1. Pt2AuSn4, film with its surfaces parallel to the (0001) planes, about 9 Å thick (on the ordered crystal's own axes), with Si for the outermost Sn: r²SCAN (remark: doubtful) density of states within about 0.2 eV of the Fermi energy 0.518 states/eV per atom
2. ScAuAg, film with its surfaces parallel to the (110) planes, about 7 Å thick, with Cu for the outermost Ag: GGA-PBEsol density of states within about 0.2 eV of the Fermi energy 0.693 states/eV per atom
3. BaAgSi (space group P63/mmc), (11-20) surface, 6.6 Å film: r2SCAN+SOC density of states within about 0.2 eV of the Fermi energy 0.734 states/eV per atom
4. Ti3Ru (space group Cmcm), (010) surface, 17.7 Å film: GGA-PBEsol density of states within about 0.2 eV of the Fermi energy 1.074 states/eV per atom
5. monoclinic ZrSnS2Te2 (space group Pm), two-dimensional (2D) nanosheet, 1 layer: r2SCAN+D3(BJ) density of states within about 0.2 eV of the Fermi energy 0.254 states/eV per atom
6. NpH2 (space group Fm-3m), (111) surface, 11.8 Å film: r²SCAN (remark: not the ground state) density of states within about 0.2 eV of the Fermi energy 0.837 states/eV per atom, spin polarization near the Fermi level 62.99 %, largest on-site spin moment 3.230 Bohr magnetons
7. rhombohedral PdNiCu2(11-20) surface (space group R-3m), 7.8 Å film: AM05 density of states within about 0.2 eV of the Fermi energy 0.977 states/eV per atom, spin polarization near the Fermi level -44.85 %, largest on-site spin moment 0.532 Bohr magnetons
8. tetragonal MnFe7(100) surface (space group I4/mmm), 7.9 Å film: vdW-DF2 density of states within about 0.2 eV of the Fermi energy 1.083 states/eV per atom, spin polarization near the Fermi level 15.54 %, largest on-site spin moment 2.514 Bohr magnetons
9. rhombohedral La2RhSe(11-20) surface (space group R-3m), 8.2 Å film: HSEsol+SOC density of states within about 0.2 eV of the Fermi energy 0.546 states/eV per atom
10. NbPdGa (space group I4mm), (110) surface, 12.3 Å film: optB86b-vdW density of states within about 0.2 eV of the Fermi energy 0.585 states/eV per atom
11. Mn3FeNi2 (space group P4/mmm), (110) surface, 8.1 Å film: GGA-PBEsol (remark: doubtful) density of states within about 0.2 eV of the Fermi energy 0.815 states/eV per atom, spin polarization near the Fermi level 7.69 %, largest on-site spin moment 3.695 Bohr magnetons
12. tetragonal YFe4Sn6(001) surface (space group I-42m), 4.7 Å film: GGA-PBEsol density of states within about 0.2 eV of the Fermi energy 0.863 states/eV per atom, spin polarization near the Fermi level -38.19 %, largest on-site spin moment 2.490 Bohr magnetons
13. monoclinic Sr5Ga2(001) surface (space group C2/c), 12.1 Å film: HSE density of states within about 0.2 eV of the Fermi energy 0.859 states/eV per atom
14. hexagonal Ga3Bi(10-10) surface (space group P63/mmc), 5.7 Å film: OFR2 (remark: doubtful) density of states within about 0.2 eV of the Fermi energy 0.412 states/eV per atom
15. LaAgPb (space group P63mc): HSE density of states within about 0.2 eV of the Fermi energy 0.132 states/eV per atom
16. orthorhombic Ni2Si(010) surface (space group Pmmn), 3.8 Å film: HSE density of states within about 0.2 eV of the Fermi energy 0.480 states/eV per atom
17. tetragonal Mg4LaIr2(001) surface (space group P42/mnm), 10.0 Å film: r²SCAN density of states within about 0.2 eV of the Fermi energy 0.437 states/eV per atom
18. K2NbCl2Br4 (space group C2/m), (001) surface, 11.8 Å film: SCAN+rVV10 density of states within about 0.2 eV of the Fermi energy 1.097 states/eV per atom
19. PtTe2 (space group P63mc), sheet, 2 layers: LDA density of states within about 0.2 eV of the Fermi energy 0.343 states/eV per atom
20. ThAsS (space group P4/nmm), (100) surface, 4.0 Å film: r²SCAN density of states within about 0.2 eV of the Fermi energy 0.611 states/eV per atom
21. tetragonal ordered Ta2W0.5Mo0.5(110) surface (space group P4/mmm), 4.5 Å film: LDA (remark: doubtful) density of states within about 0.2 eV of the Fermi energy 1.308 states/eV per atom
22. tetragonal LaZr2Ir2(100) surface (space group I4/mmm), 4.5 Å film: optB88-vdW density of states within about 0.2 eV of the Fermi energy 1.013 states/eV per atom
23. monoclinic WMo10(100) surface (space group C2/m), 9.5 Å film: r2SCAN+SOC density of states within about 0.2 eV of the Fermi energy 0.765 states/eV per atom
24. hexagonal ZrAuIn(11-20) surface (space group P63mc), 6.9 Å film: HISS density of states within about 0.2 eV of the Fermi energy 0.650 states/eV per atom
25. Ca3Mg2In2, film with its surfaces parallel to the (001) planes, about 10 Å thick (on the ordered crystal's own axes): LDA density of states within about 0.2 eV of the Fermi energy 0.614 states/eV per atom
26. Rh3Ga (space group Pm-3m), (111) surface, 10.9 Å film: GGA-PBEsol density of states within about 0.2 eV of the Fermi energy 1.363 states/eV per atom
27. tetragonal Zr4AgZn(110) surface (space group P4/mmm), 9.2 Å film: r²SCAN density of states within about 0.2 eV of the Fermi energy 1.084 states/eV per atom
28. monoclinic Ba8Pt3Pd2(110) surface (space group C2/m), 15.3 Å film: r2SCAN+rVV10+SOC density of states within about 0.2 eV of the Fermi energy 0.527 states/eV per atom
29. orthorhombic MgPd6Ag5(010) surface (space group Cmmm), 6.0 Å film: HSE (remark: doubtful) density of states within about 0.2 eV of the Fermi energy 0.414 states/eV per atom
30. CaLa4Au5, (110) film, about 10 Å thick ({110} on the underlying cubic axes), with Li for the outermost Ca: GGA-PBEsol density of states within about 0.2 eV of the Fermi energy 0.840 states/eV per atom
31. tetragonal WRu3Si2(101) surface (space group P4/mmm), 11.0 Å film: r²SCAN density of states within about 0.2 eV of the Fermi energy 0.510 states/eV per atom
32. rhombohedral HfTaCN(11-20) surface (space group R-3m), 7.9 Å film: r2SCAN+SOC density of states within about 0.2 eV of the Fermi energy 0.485 states/eV per atom